Simulation summary

| Formula | System | Functional | Remark | Result |
|---|---|---|---|---|
| gaseous BMe(OMe)2 | name: dimethoxy(methyl)borane | ωB97X-D3(BJ) | - | zero-point energy 3.474 eV |
| gaseous SnI2 | name: tin diiodide | ωB97X-D3(BJ) | - | zero-point energy 0.031 eV |
| gaseous GeHI2⁺ | singlet, cation of: diiodogermyl radical | ωB97X-D3(BJ) | - | zero-point energy 0.252 eV |
| gaseous Si2H3 | name: disilenyl radical | ωB97X-D3(BJ) | - | zero-point energy 0.604 eV; lowest harmonic vibrational wavenumber 166 cm^-1; harmonic wavenumber of the highest-frequency mode 2244 cm^-1 |
| gaseous TeEt2 | name: diethyltellurium | ωB97X-D3(BJ) | - | zero-point energy 3.594 eV |
| gaseous Ga(MeCp)Me⁻ | singlet, rearranged, anion of: methyl(methylcyclopentadienyl)gallium | ωB97X-D3(BJ) | - | zero-point energy 3.903 eV |
| gaseous SiCl3(NH3)⁺ | singlet, cation of: amminetrichlorosilicon | ωB97X-D3(BJ) | - | zero-point energy 1.271 eV; lowest harmonic vibrational wavenumber 155 cm^-1; harmonic wavenumber of the highest-frequency mode 3511 cm^-1 |
| gaseous ZrHF | name: fluorohydridozirconium | ωB97X-D3(BJ) | - | zero-point energy 0.165 eV |
| gaseous Zn(OH)(dmap)⁺ | doublet, rearranged, cation of: (1-dimethylamino-2-propoxo)(hydroxo)zinc | ωB97X-D3(BJ) | - | zero-point energy 5.019 eV |
| gaseous Mo(NtBu)F2 | name: (tert-butylimido)difluoromolybdenum | ωB97X-D3(BJ) | - | zero-point energy 3.562 eV |
| gaseous Sn(CF3)⁻ | triplet, anion of: (trifluoromethyl)tin | ωB97X-D3(BJ) | - | zero-point energy 0.330 eV; lowest harmonic vibrational wavenumber 174 cm^-1; harmonic wavenumber of the highest-frequency mode 1114 cm^-1 |
| gaseous TeCl2⁻ | doublet, anion of: tellurium dichloride | ωB97X-D3(BJ) | - | zero-point energy 0.036 eV |
| gaseous ClF5⁺ | doublet, cation of: chlorine pentafluoride | ωB97X-D3(BJ) | - | zero-point energy 0.419 eV; lowest harmonic vibrational wavenumber 226 cm^-1; harmonic wavenumber of the highest-frequency mode 861 cm^-1 |
| gaseous P(NMe2)⁺ | doublet, cation of: (dimethylamido)phosphorus | ωB97X-D3(BJ) | - | zero-point energy 2.283 eV |
| gaseous AlH2(NCO) | name: dihydrido(isocyanato)aluminium | ωB97X-D3(BJ) | - | zero-point energy 0.737 eV; lowest harmonic vibrational wavenumber 53 cm^-1; harmonic wavenumber of the highest-frequency mode 2382 cm^-1 |
| gaseous 1,4-C6H4(NH2)2 | name: 1,4-diaminobenzene | ωB97X-D3(BJ) | - | zero-point energy 3.670 eV |
| gaseous ZrMe4⁻ | doublet, anion of: tetramethylzirconium | ωB97X-D3(BJ) | - | zero-point energy 3.616 eV |
| gaseous RuBr2(CO) | name: dibromo(carbonyl)ruthenium | ωB97X-D3(BJ) | - | zero-point energy 0.271 eV; lowest harmonic vibrational wavenumber 39 cm^-1; harmonic wavenumber of the highest-frequency mode 2167 cm^-1 |
| gaseous MoFCl4 | name: tetrachlorofluoromolybdenum | ωB97X-D3(BJ) | - | zero-point energy 0.218 eV; lowest harmonic vibrational wavenumber 68 cm^-1; harmonic wavenumber of the highest-frequency mode 733 cm^-1 |
| gaseous NiCl2(thf)⁺ | doublet, in loosely held pieces, cation of: dichloro(tetrahydrofuran)nickel | ωB97X-D3(BJ) | DFT may falsely share the charge between the ion's pieces | zero-point energy 3.205 eV |
| gaseous MoCl2(CO)3⁻ | doublet, anion of: tricarbonyldichloromolybdenum | ωB97X-D3(BJ) | - | zero-point energy 0.731 eV |
| gaseous CuCl(N2)⁻ | doublet, anion of: chloro(dinitrogen)copper | ωB97X-D3(BJ) | - | zero-point energy 0.191 eV |
| gaseous MoCl3(NEt2)⁺ | doublet, cation of: trichloro(diethylamido)molybdenum | ωB97X-D3(BJ) | - | zero-point energy 3.940 eV |
| gaseous FeI3⁺ | quintet, rearranged, cation of: iron triiodide | ωB97X-D3(BJ) | - | zero-point energy 0.053 eV |